First-principles data

compound	space group	system	method	remark	result
amorphous In-Ga-Zn-O (In:Ga:Zn = 10:1:1)	-	Ga atom (with a share of the trapped electrons; neighbours O at 1.89, 1.89 and 1.95 Å; nearest metal In at 2.88 Å; 1.5 Å from the defect) at an O vacancy (charge 0; the missing O was bonded to 3 In and 1 Ga; nearest metals Ga at 1.5 Å, In at 2.2 Å, In at 2.2 Å, In at 2.8 Å and In at 3.6 Å)	r2SCAN ΔSCF	not checked against measurements; a learned potential made the glass; the structure isn't a minimum in HSE06; includes a lasting rearrangement of the glass	Ga 2p core-level binding energy shift relative to the Ga average in the defect-free film -0.47 eV
amorphous ternary oxide containing indium and gallium in a mole ratio of 1 to 5	-	metal with a share of the trapped electrons at interstitial H (charge -1; with two electrons trapped on metals)	LAK ΔSCF on r2SCAN geometries	not checked against measurements; a learned potential made the glass; without the cell's charged background, about 0.2 eV higher per unit of positive charge; some sites may ionize in a larger cell; some sites aren't minima in HSE06; most sites include a lasting rearrangement of the glass; most sites are probably less stable than at charge +1	average Ga 2p binding energy shift for 35 sites occupied by Ga, with respect to the Ga average in the defect-free film -0.54 eV; lowest shift in Ga 2p core-electron binding energy (ΔCEBE) among 35 gallium sites, measured from the gallium mean in the defect-free film -1.42 eV; highest Ga 2p core-level shift among 35 Ga sites, relative to the mean Ga 2p binding energy of the defect-free film -0.06 eV; Ga 2p core-level shift (CLS) averaged over the 32 sites with 3 O as bonded neighbours and referenced to the mean Ga binding energy in the defect-free film -0.56 eV; Ga 2p core-level shift (CLS) averaged over the 3 sites with 4 O as bonded neighbours and referenced to the mean Ga binding energy in the defect-free film -0.37 eV
amorphous Ga-Zn oxide (Ga:Zn = 2:1)	-	Ga atom (neighbours O at 1.87, 1.87 and 1.93 Å; H at 1.55 Å; nearest metal Zn at 2.80 Å; 1.55 Å from the defect) at an O vacancy holding two H (charge 0; as two H on metals; the missing O was bonded to 2 Ga and 1 Zn; nearest metals Ga at 1.7 Å, Ga at 1.9 Å, Zn at 2.0 Å, Zn at 3.0 Å and Ga at 3.1 Å)	HSE06 ΔSCF on r2SCAN geometries	not checked against measurements; a learned potential made the glass	Ga 2p core-level binding energy shift relative to the Ga average in the defect-free film -0.27 eV
amorphous In-Ga-Zn oxide (In:Ga:Zn = 1:4:1)	-	Ga atom (neighbours O at 1.82, 1.85, 1.88 and 1.88 Å; nearest metal Zn at 2.81 Å), defect-free, quenched sample 6	HSE06 ΔSCF on r2SCAN geometries	not checked against measurements; a learned potential made the glass	Ga 2p core-level binding energy shift relative to the Ga average in the defect-free film -0.16 eV
amorphous ternary oxide containing gallium and zinc in a mole ratio of 5 to 1	-	Ga atom (neighbours O at 1.86, 1.90 and 1.91 Å; H at 1.54 Å; nearest metal Zn at 3.09 Å; 1.54 Å from the defect) at interstitial H (charge -1; as H on metal; nearest metals Ga at 1.5 Å, Ga at 2.7 Å, Ga at 2.8 Å, Ga at 3.2 Å and Zn at 3.4 Å)	HSE06 ΔSCF on r2SCAN geometries	not checked against measurements; a learned potential made the glass; usually not the lowest form at this charge; without the cell's charged background, about 0.2 eV higher per unit of positive charge	Ga 2p core-level binding energy shift relative to the Ga average in the defect-free film 0.13 eV
Al₂SiO₅/GaN(0001) stack	-	Ga atom (bonded to 3 N at 1.87 to 1.89 Å and 1 H at 1.95 Å; bonded to the added H; 3.4 Å into the GaN from the interface at the N face (000-1) of GaN) at interstitial H (charge +1; 5.4 Å into the GaN from the interface at the N face (000-1) of GaN) in a stack	PBEsol ΔSCF on HSE06 geometries	atoms' shifts narrowly missed their lab check; one small model of the interface	shift in the gallium 2p core-electron binding energy from its mean inside the pristine GaN 1.20 eV; ΔE_init(Ga 2p) relative to the mean binding energy inside defect-free GaN 1.30 eV; screening contribution to the Ga 2p core-level shift, referenced to the average inside the GaN without the defect -0.10 eV
Al2O3 on GaN(0001)	-	Ga atom (bonded to 1 H at 1.82 Å and 4 N at 1.98 to 2.06 Å; bonded to the added H; 3.4 Å into the GaN from the interface at the Ga face (0001) of GaN) at interstitial H (charge -1; 2.7 Å into the GaN from the interface at the Ga face (0001) of GaN) in a stack	PBEsol ΔSCF on HSE06 geometries	atoms' shifts narrowly missed their lab check; one small model of the interface; the glass has partly ordered	shift in the gallium 2p core-electron binding energy from its mean inside the pristine GaN -0.57 eV; ΔE_init(Ga 2p) relative to the mean binding energy inside defect-free GaN -0.55 eV; screening contribution to the Ga 2p core-level shift, referenced to the average inside the GaN without the defect -0.02 eV
amorphous In-Ga-Zn-O (In:Ga:Zn = 2:3:1)	-	Ga atom (with a share of the trapped electrons; neighbours O at 1.92, 1.92 and 1.93 Å; nearest metal Zn at 2.54 Å; 1.42 Å from the defect) at an O vacancy with one H 2.5 Å away (charge -1; as H on metal; the missing O was bonded to 2 Ga and 1 Zn; the metals nearest to the vacant site are Ga at 1.4 Å, Zn at 1.6 Å, Ga at 2.9 Å, Ga at 3.4 Å and Zn at 3.4 Å)	LAK ΔSCF on r2SCAN geometries	not checked against measurements; a learned potential made the glass; metals trap two of the electrons, and in HSE06 such forms are almost never as stable as charge +1; without the cell's charged background, about 0.2 eV higher per unit of positive charge	Ga 2p core-level binding energy shift relative to the Ga average in the defect-free film -0.76 eV
4H-SiC	P63mc	Ga on Si's site next to P on C's site, 4H polytype, charge 0, on the C site with 4 Si at 1.89 Å and the Si site with 4 C at 1.89 to 1.90 Å, atom: Ga with 3 C at 1.96 to 1.97 Å and 1 P at 2.20 Å, part of the defect	r2SCAN ΔSCF	such values missed their lab check, which had only other elements	ΔEB(Ga 2p) relative to Ga_Si (q = -1) 0.59 eV; initial-state term of ΔEB(Ga 2p) (reference: Ga on the Si site, defect charge -1) 0.73 eV; final-state contribution to the Ga 2p core-level shift relative to Ga on the Si site in charge state -1 -0.14 eV
amorphous ternary oxide containing indium and gallium in a mole ratio of 1 to 1	-	Ga atom (with a share of the trapped electrons; neighbours O at 1.84, 1.92 and 1.96 Å; nearest metal In at 2.62 Å; 1.5 Å from the defect) at an O vacancy holding one H (charge -1; as H on metal; the missing O was bonded to 2 In and 1 Ga; nearest metals Ga at 1.5 Å, In at 1.8 Å, In at 2.3 Å, Ga at 3.0 Å and Ga at 3.3 Å)	LAK ΔSCF on r2SCAN geometries	not checked against measurements; a learned potential made the glass; it may ionize in a larger cell; metals trap two of the electrons, and in HSE06 such forms are almost never as stable as charge +1; without the cell's charged background, about 0.2 eV higher per unit of positive charge	Ga 2p core-level binding energy shift relative to the Ga average in the defect-free film -0.51 eV
a-Ga₂O₃	-	Ga atom (with a share of the trapped electrons; neighbours O at 1.90, 1.93 and 1.96 Å; nearest metal Ga at 2.43 Å; 1.86 Å from the defect) at an O vacancy holding one H (charge -1; as H on metal; the missing O was bonded to 3 Ga; nearest metals Ga at 1.9 Å, Ga at 1.9 Å, Ga at 2.0 Å, Ga at 2.6 Å and Ga at 3.2 Å)	r2SCAN ΔSCF	not checked against measurements; a learned potential made the glass; metals trap two of the electrons; without the cell's charged background, about 0.2 eV higher per unit of positive charge	Ga 2p core-level binding energy shift relative to the Ga average in the defect-free film -0.44 eV
coherent epitaxial film of Al₀.₂₅Ga₀.₇₅N on the (0001) surface of GaN	-	Ga atom (bonded to 3 N at 1.88 to 1.89 Å and 1 F at 2.19 Å; bonded to the added F; 0.9 Å into the GaN from the interface at the Ga face (0001) of GaN) at an N vacancy with added F (charge +2; 1.6 Å into the GaN from the interface at the Ga face (0001) of GaN) in a stack	PBEsol ΔSCF on HSE06 geometries	atoms' shifts narrowly missed their lab check; one small model of the interface; the alloy is an ordered stand-in	shift in the gallium 2p core-electron binding energy from its mean inside the pristine GaN 1.47 eV; ΔE_init(Ga 2p) relative to the mean binding energy inside defect-free GaN 1.44 eV; screening contribution to the Ga 2p core-level shift, referenced to the average inside the GaN without the defect 0.03 eV
amorphous In-Ga-Zn oxide (In:Ga:Zn = 1:2:1)	-	Ga atom (neighbours O at 1.84, 1.85 and 1.86 Å; H at 1.62 Å; nearest metal Zn at 3.00 Å; 1.62 Å from the defect) at an O vacancy holding two H (charge +2; as one H on metal and a hydroxyl; the missing O was bonded to 2 Ga and 1 Zn; nearest metals Ga at 1.7 Å, Zn at 2.1 Å, Ga at 2.9 Å, Ga at 3.1 Å and Zn at 3.3 Å)	r2SCAN ΔSCF	not checked against measurements; a learned potential made the glass; includes a lasting rearrangement of the glass; without the cell's charged background, about 0.2 eV higher per unit of positive charge	Ga 2p core-level binding energy shift relative to the Ga average in the defect-free film 0.04 eV
melt-quenched amorphous InGaZnO₄ (quench rate 3 K/ps)	-	Ga atom (neighbours O at 1.82, 1.84, 1.88 and 1.88 Å; nearest metal Ga at 3.08 Å), quenched sample no. 6, free of defects	HSE06 ΔSCF on r2SCAN geometries	not checked against measurements; a learned potential made the glass	Ga 2p core-level binding energy shift relative to the Ga average in the defect-free film 0.14 eV
amorphous Ga-Zn oxide (Ga:Zn = 1:1)	-	Ga atom (with a share of the trapped electrons; neighbours O at 1.89, 1.89 and 1.90 Å; nearest metal Zn at 2.51 Å; 3.22 Å from the defect) at interstitial H (charge -1; as a hydroxyl; nearest metals Zn at 2.5 Å, Ga at 2.5 Å, Zn at 2.5 Å, Ga at 2.6 Å and Ga at 3.0 Å)	HSE06 ΔSCF on r2SCAN geometries	not checked against measurements; a learned potential made the glass; metals trap two of the electrons; includes a lasting rearrangement of the glass; without the cell's charged background, about 0.2 eV higher per unit of positive charge	Ga 2p core-level binding energy shift relative to the Ga average in the defect-free film -1.05 eV
gallium monophosphide (GaP)	-	pair made of a missing P atom and an interstitial H atom, charge +2, atom: Ga with 1 H at 1.63 Å and 3 P at 2.36 Å, 1.6 Å from the defect	PBEsol ΔSCF on r2SCAN geometries	such values missed their lab check, which had only other elements; one k-point can split like atoms by about 0.3 eV	EB(Ga 2p) − EB(Ga 2p, perfect crystal) 0.45 eV
amorphous In-Ga-Zn oxide (In:Ga:Zn = 3:1:1)	-	metal with a share of the trapped electrons at interstitial H (charge -1; with two electrons trapped on metals)	HSE06 ΔSCF on r2SCAN geometries	not checked against measurements; a learned potential made the glass; without the cell's charged background, about 0.2 eV higher per unit of positive charge; most sites may ionize in a larger cell; most sites include a lasting rearrangement of the glass; most sites are probably less stable than at charge +1	average Ga 2p binding energy shift for 9 sites occupied by Ga, with respect to the Ga average in the defect-free film -0.68 eV; lowest shift in Ga 2p core-electron binding energy (ΔCEBE) among 9 gallium sites, measured from the gallium mean in the defect-free film -0.98 eV; highest Ga 2p core-level shift among 9 Ga sites, relative to the mean Ga 2p binding energy of the defect-free film -0.22 eV
amorphous In-Ga-Zn-O (In:Ga:Zn = 2:1:3)	-	metal with a share of the trapped electrons at interstitial H (charge -1; with two electrons trapped on metals)	HSE06 ΔSCF on r2SCAN geometries	not checked against measurements; a learned potential made the glass; without the cell's charged background, about 0.2 eV higher per unit of positive charge; some sites may ionize in a larger cell; most sites include a lasting rearrangement of the glass; most sites are probably less stable than at charge +1	average Ga 2p binding energy shift for 5 sites occupied by Ga, with respect to the Ga average in the defect-free film -0.44 eV; lowest shift in Ga 2p core-electron binding energy (ΔCEBE) among 5 gallium sites, measured from the gallium mean in the defect-free film -0.82 eV; highest Ga 2p core-level shift among 5 Ga sites, relative to the mean Ga 2p binding energy of the defect-free film -0.25 eV
amorphous In-Ga-Zn-O (In:Ga:Zn = 2:1:1)	-	Ga atom (neighbours O at 1.82, 1.88, 1.91 and 1.94 Å; nearest metal Zn at 2.89 Å; 2.55 Å from the defect) at interstitial H (charge +1; as a hydroxyl; nearest metals In at 2.5 Å, In at 2.5 Å, Ga at 2.5 Å, Ga at 2.5 Å and In at 2.9 Å)	LAK ΔSCF on r2SCAN geometries	not checked against measurements; a learned potential made the glass; without the cell's charged background, about 0.2 eV higher per unit of positive charge	Ga 2p core-level binding energy shift relative to the Ga average in the defect-free film 0.84 eV
amorphous ternary oxide containing indium and gallium in a mole ratio of 1 to 2	-	Ga atom (neighbours O at 1.80, 1.81, 1.83 and 1.93 Å; nearest metal Ga at 2.82 Å; 2.68 Å from the defect) at an O vacancy (charge +2; the missing O was bonded to 2 Ga; nearest metals Ga at 1.9 Å, Ga at 2.7 Å, Ga at 2.8 Å, In at 2.8 Å and Ga at 3.1 Å)	HSE06 ΔSCF on r2SCAN geometries	not checked against measurements; a learned potential made the glass; without the cell's charged background, about 0.2 eV higher per unit of positive charge	Ga 2p core-level binding energy shift relative to the Ga average in the defect-free film 0.04 eV